Within DD-r2SCANH with spin-orbit coupling, BaSc2ZrS6 in C2/m, no. 12 is found to have a calculated E_gap of 2.8 eV.

TiWO2(PO4)2 in P4/n, no. 85 was studied in r2SCAN+U+rVV10, where its calculated E_gap equals 3.4 eV.

Within r2SCAN+rVV10, Pd7PtIn2Al2 in Pm, no. 6 is found to have an enthalpy of formation of -0.7 eV atom⁻¹.

Within HSE, CuScHf2N4 in Cmmm is found to have a calculated E_gap of 0.0 eV.